Computed values

RuOF (P3m1)
functional: r2SCAN
max. atomic spin moment ms: 0.597 μB

CrYF6 (R-3), (0001)-plane biaxial strain: -4.5%, cell clamped out of plane
functional: HLE17
max. atomic spin moment ms: 2.937 μB

AlCoMn2 (F-43m), shear strain of +4.5% between the [110] and [001] directions
functional: PBEsol
remark: doubtful
max. atomic spin moment ms: 2.368 μB
strain energy per atom: 11.33 meV atom⁻¹
stress in shear: 7.167 GPa

NiMg3O4 (Pm-3m)
functional: PBEsol
max. atomic spin moment ms: 1.281 μB

nickel metasilicate (R-3), -2.25% uniaxial deformation along [0001], cell otherwise fixed
functional: SCAN
max. atomic spin moment ms: 1.681 μB

Hg2CeSr (P4/mmm)
functional: LDA
max. atomic spin moment ms: 0.825 μB
mean density of states in a window of roughly ±0.4 eV centred on EF: 2.849 states/eV per atom
spin polarization near EF: 54.80 %

vanadium(IV) telluride (P-6m2), lattice parameters set to MoTe2 values
functional: TASK
max. atomic spin moment ms: 1.487 μB

Fe2PbI6 (C2/m)
functional: rVV10
max. atomic spin moment ms: 3.448 μB

BiOsBa2O6 (R-3), under 3 GPa
functional: mBEEF
remark: not the ground state
max. atomic spin moment ms: 2.094 μB

AgTbTe2 (P-421m)
functional: HSE06
max. atomic spin moment ms: 5.914 μB

RuSrTeO6 (P312), under 10 GPa
functional: PBEsol
max. atomic spin moment ms: 1.206 μB

vanadium(IV) selenide (R3m), under 2 GPa
functional: r2SCAN
max. atomic spin moment ms: 1.047 μB